Simulation summary

ωB97M-V/SMD//B3LYP-D4 with no outer waters gives the aqueous [Ge(C3H2O4)(OH)3(H2O)]⁻ ion (distorted octahedral, singlet, ligand bound by 2 carboxyl O; ligand, in any protonation state: malonate) a Ge partial atomic charge (IAO) of 1.69 e, an intrinsic atomic orbital charge on the malonate ligand of -1.29 e, a mean IAO charge of the hydroxo ligands of -0.52 e, an IAO-derived charge of the aquo ligand of 0.16 e and an IAO partial charge of the most positively charged hydrogen atom of 0.430 e.

DD-PBE0 gives substitutional F at the O site in a-InGaZnO with In:Ga:Zn = 3:2:1 (O site with Ga–O = 1.84 Å and In–O = 2.08, 2.11 Å before defect formation, EF = E_CBM, chemical potentials from ½F2 and ½O2) (remark: a learned potential made the glass; not checked against measurements; one site in one model; includes a lasting rearrangement of the glass) a formation energy in charge state -1 of 0.58 eV.

HISS gives the chlorine-on-oxygen substitutional defect in InGaZnO4 (amorphous) (O site originally coordinated by Ga (1.83 Å) and two Zn (1.93 and 1.96 Å)) (remark: a learned potential made the glass; not checked against measurements; one site in one model) an incorporation energy of ½Cl2 into the O vacancy (initial charge 0, final charge +1, Fermi energy at the CBM, negative if exothermic) of -2.34 eV and an incorporation energy of ½Cl2 into the O vacancy (initial charge +2, final charge +1, Fermi energy at the CBM, negative if exothermic) of -2.43 eV.

ωB97M(2)//PBE0-D3(BJ) predicts that the gas-phase reaction BMe2(nBu) → BHMe2 + C4H8 (C4H8: 1-butene) (remark: not checked against measurements) has a reaction enthalpy at 298 K of 129.8 kJ/mol.